Computed values

When V$_{\mathrm{Al}}$-Mg$_{\mathrm{Al}}$ in wurtzite aluminum nitride (space group P6$_{3}$mc, #186) (charge -1, spin 3/2, about Cs symmetry, nucleus: Al with 4 N at 1.83 to 1.90 Å, 3.88 Å from the atom with the most spin, mean of 2 alike) is calculated with r²SCAN on HSE06 geometries, the quadrupole coupling eQVzz/h of ²⁷Al is -6.42 MHz and the net spin on the atom (in its Voronoi cell) is 0.001 electrons.
We ran r²SCAN+rVV10 on the band of the bend of CH bonded to two C and Ru (mixed with the C-C stretch of CH bonded to two C and Ru; the 5th highest in wavenumber of 7 such; 2 modes per cell) at the reacting site after the step RuCp2 → Ru(C5H5)* + C5H5* on Ru(0001) with 0.25 ML of O in hcp hollows, (2×2) (slab model with a cell area of 1.0 nm²) (remark: not checked against measurements; the product may have lower forms) and found that its infrared intensity (per cell, field normal to the surface) is 0.1 km/mol.
We ran rev-vdW-DF2 on CH$_{2}$CH$_{2}$OH adsorbed on Rh(111) precovered with 1.3 hfac per nm² (1.57 nm² cell, hfac: hexafluoroacetylacetonate) (remark: this method missed its lab check on clean surfaces) and found that its formation energy (against CH4(g), H2O(g) and H2(g)) is 1.03 eV.
When an O atom (bonded to 1 In, 1 Ga and 2 Zn; 3.94 Å from the defect) at interstitial H (charge -1; as H on metal; nearest metals Ga at 1.7 Å, In at 1.9 Å, In at 2.3 Å, Zn at 3.2 Å and Ga at 3.5 Å) in amorphous In-Ga-Zn oxide (In:Ga:Zn = 3:1:2) is calculated with LAK on r²SCAN geometries (remark: such values missed their lab check; a learned potential made the glass; usually not the lowest form at this charge), the quadrupole coupling C_Q of ¹⁷O is -2.32 MHz.
We ran PBEsol on rescaled r²SCAN geometries on I diffusing interstitially in rhodium aluminide (RhAl) (space group Pm$\bar{3}$m, #221) (remark: not checked against measurements; the small cell strains the interstitial, raising its energy; the small cell strains the saddle, raising its energy) and found that its migration barrier for diffusion in three dimensions (without zero-point energy) is 0.73 eV and its migration barrier for diffusion in three dimensions (with zero-point energy from r2SCAN) is 0.72 eV.
We ran HSE06 ΔSCF on r²SCAN geometries on N$_{\mathrm{Ge}}$-Bi$_{\mathrm{Ge}}$ in diamond-cubic germanium (at the measured lattice, charge 0, atom: N with 3 Ge at 1.95 to 1.96 Å, part of the defect) (remark: such values missed their lab check; one k-point can split like atoms by about 0.3 eV) and found that its core-level N 1s binding-energy shift (relative to N on Ge's site at charge -1) is 0.28 eV.
When an O atom (bonded to H and C; donating an H bond to O) of intact adsorbed hexafluoroacetylacetone (enol) on clean Pd(111) (surface concentration Γ = 0.95 nm⁻²) is calculated with r²SCAN+rVV10, the bond length O-H is 1.00 Å, the bond length O-C is 1.35 Å, the hydrogen-bond length from H to its acceptor (donated to O) is 1.68 Å and the height above the adsorbate-free surface's top heavy atom is 2.5 Å.
We ran HSE06 on r²SCAN geometries on an O atom (bonded to 1 In, 2 Ga and 1 Zn; to 1 In, 1 Ga and 1 Zn without the defect; 3.60 Å from the defect) at an O vacancy holding two H (charge +2; as one H on metal and a hydroxyl; the missing O was bonded to 2 Ga and 2 Zn; nearest metals Zn at 1.5 Å, Ga at 1.9 Å, Zn at 2.2 Å, Ga at 2.3 Å and Ga at 3.3 Å) in In-Ga-Zn oxide (amorphous, 1:3:2 metal atomic ratio) (remark: such values missed their lab check; a learned potential made the glass) and found that its quadrupole coupling C_Q of ¹⁷O is -2.39 MHz.
We ran r²SCAN on HSE06 geometries on Mo$_{\mathrm{Zn}}$ in wurtzite zinc oxide (charge +2, spin 1, about C3v symmetry, nucleus: Zn with 4 O at 1.93 to 2.05 Å, 3.36 Å from the atom with the most spin, mean of 6 alike) and found that its quadrupole coupling eQVzz/h of ⁶⁷Zn is 19.7 MHz and its net spin on the atom (in its Voronoi cell) is 0.003 electrons.
When substitutional nitrogen (N_O) near the interface in an amorphous Al$_{2}$O$_{3}$-on-InGaZnO$_{4}$ stack, both layers amorphous (6.6 Å into the amorphous InGaZnO4 from interface 2, at a site bonded to 2 Ga + 1 In + 1 Zn, Fermi level at the VBM of amorphous InGaZnO4, against N2 molecules and O2 molecules) is calculated with DFT-r2SCAN (remark: one site in one model; includes a wider rearrangement of the stack; not converged with the cell's size; its depth differs with its charge; not checked against measurements), the formation energy (charge +1) is 4.01 eV.
When one impact of a neutral 50 eV Ar atom on OH-terminated α-Al$_{2}$O$_{3}$(0001) with 15.3 bridging OH per nm² (impinging normally, impact parameters 1.44 Å (H, 0.8 Å above the top) and 0.95 Å (O, at the top), slab 0 K) is calculated with RPBE on r²SCAN geometries (remark: not checked against measurements; a longer run might end differently; one trajectory, not a mean), the lasting energy change (of the relaxed slab and whatever left it, at rest, over the untouched slab and the free projectile) is 2.73 eV.
When a lone H ad-atom on Ir(100) is calculated with transition-state theory on RPBE with r²SCAN+rVV10's prefactor (remark: the same calculation in r2SCAN+rVV10 missed its lab check on barriers), the rate per path of hopping in the easiest direction (25 °C) is 3.1e+11 s⁻¹ and the rate per path of hopping in the easiest direction (100 °C) is 7.2e+11 s⁻¹.
When Ta(CH$_{3}$)$_{3}$Cl$_{2}$ adsorbed on the Al-terminated Al$_{3}$Ta(110) surface precovered with 17.2 Al atoms/nm² (periodic surface cell of 1.4 square nanometres) is calculated with rev-vdW-DF2 (remark: this method missed its lab check on clean surfaces; it binds differently on the clean surface), the change in adsorption energy from the clean surface (positive if weaker) is 0.07 eV.
We ran LAK on r²SCAN geometries on a Zn atom (bonded to 4 O; 3.73 Å from the defect) at interstitial H (charge +1; as a hydroxyl; nearest metals Zn at 2.3 Å, Zn at 2.3 Å, Zn at 2.5 Å, Zn at 2.6 Å and Zn at 2.6 Å) in gallium zinc oxide (amorphous, 1 Ga per 5 Zn) (remark: such values missed their lab check; a learned potential made the glass; the sign means little, as η is near 1) and found that its quadrupole coupling C_Q of ⁶⁷Zn is 30.4 MHz.
We ran transition-state theory on PBEsol with r²SCAN+rVV10's prefactor on Cr adatom at a close-packed Pt(100) step (remark: the same calculation in r2SCAN+rVV10 missed its lab check on barriers) and found that its rate per path of hopping along the step's foot (25 °C) is 1.1 s⁻¹, its rate per path of hopping along the step's foot (100 °C) is 390 s⁻¹, its rate per path of hopping along the step's foot (250 °C) is 310000 s⁻¹ and its rate per path of hopping along the step's foot (400 °C) is 1.3e+07 s⁻¹.
We ran rev-vdW-DF2 on the reaction Rh(PF$_{3}$)$_{2}$* → Rh(PF$_{3}$)* + PF$_{3}$* on Si-terminated MnP-type RhSi(011) (b < a < c) with 12.6 Si per nm² preadsorbed (periodic surface cell of 1.58 square nanometres) (remark: this method puts whole depositions too far uphill; the search may have missed a lower arrangement of the layer) and found that its reaction energy (each species adsorbed separately) is -0.09 eV.
When Ga on Si's site next to Mg on Si's site in α-quartz SiO2 (space group P3221) (charge 0, spin 1/2, about C1 symmetry, nucleus: Si with 4 O at 1.60 to 1.62 Å, 3.58 Å from the atom with the most spin) is calculated with DD-PBE0 on HSE06 geometries, the net spin on the atom (in its Voronoi cell) is 0.000 electrons.
When MgAl2O4 (space group Fd-3m) (spinel structure, in shear on (111) along [1-10], other stresses relaxed) is calculated with DFT-r2SCAN, the strain normal to the plane (at 21% shear strain) is -0.2 % and the strain normal to the plane (at 24.5% shear strain) is -0.3 %.
When Rh on Sr's site in cubic SrTiO3 (space group Pm-3m) is calculated with r²SCAN with HSE06 band edges (remark: a further charge may be stable), the highest stable charge is 3 e and the lowest stable charge is -1 e.
We ran a collision-limit estimate on ωB97M(2)//PBE0-D3(BJ) on the gas-phase reaction LaCp2(iPr) → LaCp2 + iPr (remark: not checked against measurements) and found that its log10 of an upper bound on the high-pressure rate constant in s⁻¹ (200 °C) is -5.4, its log10 of an upper bound on the high-pressure rate constant in s⁻¹ (300 °C) is -0.8 and its log10 of an upper bound on the high-pressure rate constant in s⁻¹ (400 °C) is 2.4.
We ran HSE06 on r²SCAN geometries on a Ga atom (bonded to 4 O; 3.72 Å from the defect) at interstitial H (charge +1; as a hydroxyl; nearest metals Zn at 2.4 Å, Zn at 2.5 Å, Ga at 2.6 Å, Zn at 2.7 Å and Ga at 3.0 Å) in amorphous Ga-Zn oxide (Ga:Zn = 2:1) (remark: such values missed their lab check; a learned potential made the glass; includes a lasting rearrangement of the glass) and found that its quadrupole coupling C_Q of ⁷¹Ga is -21.1 MHz.
We ran HSE06 (partly with r²SCAN force constants) + T-matrix on Ce$_{\mathrm{Ga}}$ in beta-gallium oxide (octahedrally coordinated Ga site, q = +1) (remark: not checked against measurements; the defect's scattering is probably a little low; a charged defect's resonance can depend on the cell's size) and found that its lowest resonant phonon-scattering frequency (sharp or broad, from the scattering phase shifts) is 1.8 THz.
We ran r²SCAN+rVV10 on an m-Hf$_{0.5}$Zr$_{0.5}$O$_{2}$ (001) slab in vacuum (P21/c, 6 cation layers) (Hf and Zr planes in alternation, 2×1 cell, bare slab, 2 Nd substituted for Hf and 1 O vacancy per 53 Å² cell, dopants in the surface cation layer of the pre-doping lower-vacuum-level face) (remark: not checked against measurements; includes a lasting rearrangement of the host) and found that its mean change on doping in the bond vectors of cation layer 1 (counted from the face with the higher vacuum level before doping) is 0.01 Å, its mean change on doping in the bond vectors of cation layer 2 (counted from the face with the higher vacuum level before doping) is 0.02 Å, its mean change on doping in the bond vectors of cation layer 3 (counted from the face with the higher vacuum level before doping) is 0.04 Å, its mean change on doping in the bond vectors of cation layer 4 (counted from the face with the higher vacuum level before doping) is 0.09 Å, its mean change on doping in the bond vectors of cation layer 5 (counted from the face with the higher vacuum level before doping) is 0.21 Å and its mean change on doping in the bond vectors of cation layer 6 (counted from the face with the higher vacuum level before doping) is 0.84 Å.
When MoO$_{2}$Br$_{2}$* dissociation to MoOBr$_{2}$* + O* on CO/Mo(321) with 7.2 CO species/nm² (periodic surface cell of 1.11 square nanometres) is calculated with harmonic transition-state theory on rev-vdW-DF2 (remark: this method missed its lab check on clean surfaces' barriers; the layer rearranges into a higher form than its reference, and a lower one may exist; it may split as it lands; may be too fast, as any rise to the separated fragments isn't counted), the log10 of the forward rate constant in s⁻¹ (200 °C) is 7.0, the log10 of the forward rate constant in s⁻¹ (300 °C) is 8.1 and the log10 of the forward rate constant in s⁻¹ (400 °C) is 8.9.
When solid Pt(C8H8NO)2 (C8H8NO has SMILES CC([O-])=Cc1ccccn1) (hypothetical P21/c molecular crystal with 2 formula units in the primitive cell, packing taken from the Pd analog) is calculated with rev-vdW-DF2 (remark: this method missed its lab check on differences between like compounds; melting and decomposition are ignored; this method overstates metal-organics' vapor pressures, on average over tenfold; this functional's sublimation energies depend on the pseudopotentials), the log10 of the vapor pressure in Pa (25 °C) is -7.8, the log10 of the vapor pressure in Pa (175 °C) is 0.8, the log10 of the vapor pressure in Pa (225 °C) is 2.4, the log10 of the vapor pressure in Pa (275 °C) is 3.8 and the sublimation temperature at a vapor pressure of 1 Torr is 488 K.
We ran PBE0-D3(BJ)//ωB97X-D3(BJ) on the pre-reaction minimum on the gas-phase Al(N(CH$_{3}$)$_{2}$)3 + Cl → Al(CH$_{3}$NCH$_{2}$)(N(CH$_{3}$)$_{2}$)2 + HCl abstraction pathway (doublet state) (remark: not checked against measurements) and found that its enthalpy at 298 K relative to the separated reactants is -284.0 kJ/mol.
When an intermediate of the gas-phase ligand exchange PtCl2(CO)2 + GeH4 → PtHCl(CO)2 + GeH3Cl (singlet, whose only reacting bonds are the old Pt-Cl and the new Pt-H) is calculated with ωB97M-V//ωB97X-D3(BJ) (remark: not checked against measurements), the enthalpy at 298 K relative to the separated reactants is 19.3 kJ/mol.
When O$_{\mathrm{P}}$-C$_{\mathrm{P}}$ in cubic indium phosphide (space group F$\bar{4}$3m, #216) (charge 0, atom: C with 4 In at 2.18 to 2.26 Å, part of the defect) is calculated with PBEsol ΔSCF on r²SCAN geometries (remark: such values missed their lab check; one k-point can split like atoms by about 0.3 eV), the core-level C 1s binding-energy shift (relative to C on P's site at charge -1) is 0.36 eV.
We ran r²SCAN ΔSCF on HSE06 geometries on an O atom (bonded to 2 Si at 1.60 to 1.61 Å with an angle of 162°; 4.4 Å from the defect's centre; 1.8 Å into the amorphous SiO2 from the interface) at a Si dangling bond (backed by three Si, a centre of the Pb family) (charge +1; 1.5 Å into the Si from the interface) in a stack of SiO2 on Si(111) (model 2) (remark: atoms' shifts narrowly missed their lab check; one small model of the interface) and found that its core-level O 1s binding-energy shift (relative to the same atom without the defect) is 0.33 eV.
When outward hopping of O at the Sc termination of ScSi(010) (axes c < a < b, the most weakly bound atom of an adsorbed layer of 10.3 O atoms/nm² (6 per cell), with the others left on the surface, from its most stable site up to 2.15 Å deep to that on the surface) is calculated with BEEF-vdW on rescaled rev-vdW-DF2 geometries (remark: not checked against measurements; a whole plane shifted sideways, so it may depend on the slab's size; metastable, as a structure with another adatom moved lies lower; the saddle leads to a state with another adatom moved; not the effective barrier, as the route passes a lower minimum that would trap the atom), the energy of the saddle point relative to the starting site (without zero-point energy) is 0.12 eV.
When an O atom (bonded to 3 In; 3.95 Å from the defect) at an O vacancy (charge 0; the missing O was bonded to 2 In and 1 Ga; nearest metals Ga at 1.6 Å, In at 2.0 Å, In at 2.6 Å, In at 3.1 Å and In at 3.4 Å) in indium gallium oxide (amorphous, 2 In per 1 Ga) is calculated with DFT-r2SCAN (remark: not checked against measurements; a learned potential made the glass; with the core hole its sign may differ), the initial-state O 1s binding-energy shift (relative to its element's mean in the defect-free film) is -0.55 eV and the initial-state O 1s binding-energy shift (relative to the same atom without the defect) is 0.15 eV.
We ran r²SCAN+rVV10 on rescaled rev-vdW-DF2 geometries on the Si/Ti-terminated (131) surface of C54-structured TiSi$_{2}$ containing one Mg-on-Si point defect at a depth of 2.8 Å (axis convention a < b < c) (remark: the same calculation in rev-vdW-DF2 missed its lab check on pure metals) and found that its substitution energy (Mg taken from solid Mg, Si returned to solid Si) is 1.55 eV and its segregation energy (from the like site 4.6 Å deep, negative if this site is favored) is -0.05 eV.